Calculated properties

InGaSe2 [P-3m1], sheet, 1 layer
functional: MACE-MPA-0+D3(BJ) (machine-learned potential)
cleaving energy: 0.31 J m-2

PdNiGeSi [Pmn2_1, no. 31], (100) surface, film thickness 6.8 Å
functional: PBE
electronic density of states near the Fermi level (within about 0.2 eV): 0.435 states/eV per atom

Rb2SnF6 [P-3m1], (10-10) surface, 16.1 Å film
functional: PBE
mean nearest-neighbor separation: 2.223 angstrom
distance between the top and bottom atomic planes of the slab: 14.13 angstrom
minimum nearest-neighbour distance: 1.993 angstrom

Co-Pt-Ni compound Co3Pt2Ni3 [Pmmm, no. 47], Mn at the Co position (Mn_Co) (next to 2 Co, 6 Ni and 4 Pt), 1 in every 12 substituted
functional: PBEsol
electronic density of states near the Fermi level (within about 0.4 eV): 1.205 states/eV per atom
spin polarization near EF: -54.80 %
total spin moment per cell: 34.88 μ_B
maximum site-projected spin moment: 3.231 μ_B

Co-Fe compound CoFe [P-6m2, no. 187], (11-20) surface, film thickness 7.3 Å
functional: PBE
workfunction: 3.41 eV

InGa2P2As [Cm, no. 8], (010) surface, film thickness 4.0 Å
functional: PBEsol
ionization potential: 5.39 eV

ordered Sn0.5Si0.5Se2, ultrathin sheet
functional: RPBE+D3
remark: doubtful
electronic density of states near the Fermi level (within about 0.4 eV): 0.111 states/eV per atom

L12 ScIn3
functional: PBE
remark: doubtful
electronic density of states near the Fermi level (within about 0.2 eV): 0.512 states/eV per atom
average vF: 5.760 10⁵ m/s

lanthanum silver tungsten oxide (LaAgW2O8) [C2/m, no. 12]
functional: PBEsol
average distance between La and its 8 nearest neighbours: 2.496 angstrom

Ga2AsN [Cm, no. 8]
functional: LDA
remark: doubtful: it includes the strain energy of another functional's geometry
formation energy: -0.37 eV/atom

rock-salt ZnS
functional: LDA
highest Γ-point phonon frequency of the simulation cell: 282.8 cm-1

magnesium titanium oxide (MgTiO3) [C2/m, no. 12], (100) surface, film thickness 6.3 Å
functional: PBE
ionization potential: 7.57 eV

hexagonal diamond Si [P6_3/mmc, no. 194], (10-10) surface, 6.6 Å slab, dangling bonds saturated with H
functional: PBEsol
electron affinity χ: 3.69 eV

In3As2Sb [I-4m2], Ge substituting for Sb, 1 in 5
functional: revPBE
remark: doubtful: it includes the strain energy of another functional's geometry
substitutional energy: 0.87 eV

Rh
functional: revPBE
calculated E_gap: 0.00 eV
lab value: band gap 0 eV (a metal, no gap)

rock-salt ScN [Fm-3m, no. 225], C at the N position (C_N), 1 in every 16 substituted
functional: PBEsol
cell parameter a: 4.483 angstrom
average bond length at the dopant site (6 nearest neighbors): 2.258 angstrom
relative change in volume per atom: 0.716 %